Simulation summary

Compound	Method	Remark	Result
Al adatom at a close-packed V(110) step	transition-state theory on PBEsol	the same calculation in r2SCAN+rVV10 missed its lab check on barriers	rate per path of hopping along the step's foot (25 °C) 2.5e+08 s⁻¹; rate per path of hopping along the step's foot (100 °C) 1.7e+09 s⁻¹; rate per path of hopping along the step's foot (250 °C) 1.6e+10 s⁻¹; rate per path of hopping along the step's foot (400 °C) 5.4e+10 s⁻¹
Sn adatom at a close-packed Ir(100) step	transition-state theory on RPBE with r²SCAN+rVV10's prefactor	the same calculation in r2SCAN+rVV10 missed its lab check on barriers	rate per path of hopping along the step's foot (25 °C) 22000 s⁻¹; rate per path of hopping along the step's foot (100 °C) 970000 s⁻¹; rate per path of hopping along the step's foot (250 °C) 7.2e+07 s⁻¹; rate per path of hopping along the step's foot (400 °C) 7.8e+08 s⁻¹
one Cr adatom at the A step of Ag(111), the step with a square microfacet	transition-state theory on PBEsol with r²SCAN+rVV10's prefactor	the same calculation in r2SCAN+rVV10 missed its lab check on barriers	rate per path of hopping along the step's foot (25 °C) 1.7e+07 s⁻¹; rate per path of hopping along the step's foot (100 °C) 2e+08 s⁻¹; rate per path of hopping along the step's foot (250 °C) 3.2e+09 s⁻¹; rate per path of hopping along the step's foot (400 °C) 1.5e+10 s⁻¹
a single Sb adatom at an A step (with a square microfacet) of Zn(0001)	transition-state theory on r²SCAN+rVV10	this method missed its lab check on barriers	rate per path of hopping along the step's foot (25 °C) 900 s⁻¹; rate per path of hopping along the step's foot (100 °C) 72000 s⁻¹; rate per path of hopping along the step's foot (250 °C) 1.1e+07 s⁻¹; rate per path of hopping along the step's foot (400 °C) 1.7e+08 s⁻¹
Sn adatom at a close-packed Ta(110) step	transition-state theory on PBEsol	the same calculation in r2SCAN+rVV10 missed its lab check on barriers	rate per path of hopping along the step's foot (25 °C) 560000 s⁻¹; rate per path of hopping along the step's foot (100 °C) 1.2e+07 s⁻¹; rate per path of hopping along the step's foot (250 °C) 3.8e+08 s⁻¹; rate per path of hopping along the step's foot (400 °C) 2.6e+09 s⁻¹
a single Cr adatom at a B step (with a triangular microfacet) of Cu(111)	transition-state theory on r²SCAN+rVV10	this method missed its lab check on barriers	rate per path of hopping along the step's foot (25 °C) 7.7e+08 s⁻¹; rate per path of hopping along the step's foot (100 °C) 3.8e+09 s⁻¹; rate per path of hopping along the step's foot (250 °C) 2.3e+10 s⁻¹; rate per path of hopping along the step's foot (400 °C) 6.3e+10 s⁻¹
a single Ti adatom at a B step (with a triangular microfacet) of Os(0001)	transition-state theory on PBEsol with r²SCAN+rVV10's prefactor	the same calculation in r2SCAN+rVV10 missed its lab check on barriers	rate per path of hopping along the step's foot (25 °C) 4.3e+06 s⁻¹; rate per path of hopping along the step's foot (100 °C) 6.2e+07 s⁻¹; rate per path of hopping along the step's foot (250 °C) 1.3e+09 s⁻¹; rate per path of hopping along the step's foot (400 °C) 7.2e+09 s⁻¹
Ti adatom at a close-packed Pt(100) step	transition-state theory on RPBE with r²SCAN+rVV10's prefactor	the same calculation in r2SCAN+rVV10 missed its lab check on barriers; the adatom is metastable, as it's lower once it enters or rearranges the surface	rate per path of hopping along the step's foot (25 °C) 0.011 s⁻¹; rate per path of hopping along the step's foot (100 °C) 9.8 s⁻¹; rate per path of hopping along the step's foot (250 °C) 24000 s⁻¹; rate per path of hopping along the step's foot (400 °C) 1.8e+06 s⁻¹
Pd adatom at a close-packed Nb(110) step	transition-state theory on RPBE with PBEsol's prefactor	the same calculation in r2SCAN+rVV10 missed its lab check on barriers; the slab's magnetism may be an artefact	rate per path of hopping along the step's foot (25 °C) 300000 s⁻¹; rate per path of hopping along the step's foot (100 °C) 7.2e+06 s⁻¹; rate per path of hopping along the step's foot (250 °C) 2.7e+08 s⁻¹; rate per path of hopping along the step's foot (400 °C) 2e+09 s⁻¹
a single Mo adatom at a B step (with a triangular microfacet) of Re(0001)	transition-state theory on r²SCAN+rVV10	this method missed its lab check on barriers	rate per path of hopping along the step's foot (25 °C) 1.7e+07 s⁻¹; rate per path of hopping along the step's foot (100 °C) 1.8e+08 s⁻¹; rate per path of hopping along the step's foot (250 °C) 2.6e+09 s⁻¹; rate per path of hopping along the step's foot (400 °C) 1.2e+10 s⁻¹
a single Ti adatom at a B step (with a triangular microfacet) of Co(0001)	transition-state theory on RPBE	the same calculation in r2SCAN+rVV10 missed its lab check on barriers; the search for paths was incomplete; only a scale, as the barrier is under 3 kT	rate per path of hopping along the step's foot (250 °C) 2.1e+11 s⁻¹; rate per path of hopping along the step's foot (400 °C) 3.4e+11 s⁻¹
isolated Ni(ads) at step B (triangular microfacet) of Ru(0001)	transition-state theory on RPBE with PBEsol's prefactor	the same calculation in r2SCAN+rVV10 missed its lab check on barriers	rate per path of hopping along the step's foot (25 °C) 29000 s⁻¹; rate per path of hopping along the step's foot (100 °C) 1e+06 s⁻¹; rate per path of hopping along the step's foot (250 °C) 6.1e+07 s⁻¹; rate per path of hopping along the step's foot (400 °C) 5.8e+08 s⁻¹
one Mg adatom at the A step of Hf(0001), the step with a square microfacet	transition-state theory on PBEsol	the same calculation in r2SCAN+rVV10 missed its lab check on barriers	rate per path of hopping along the step's foot (25 °C) 2.9e+08 s⁻¹; rate per path of hopping along the step's foot (100 °C) 2e+09 s⁻¹; rate per path of hopping along the step's foot (250 °C) 1.7e+10 s⁻¹; rate per path of hopping along the step's foot (400 °C) 5.8e+10 s⁻¹
one Ag adatom at the A step of Ti(0001), the step with a square microfacet	transition-state theory on PBEsol	the same calculation in r2SCAN+rVV10 missed its lab check on barriers	rate per path of hopping along the step's foot (25 °C) 3.2e+08 s⁻¹; rate per path of hopping along the step's foot (100 °C) 1.9e+09 s⁻¹; rate per path of hopping along the step's foot (250 °C) 1.4e+10 s⁻¹; rate per path of hopping along the step's foot (400 °C) 4.1e+10 s⁻¹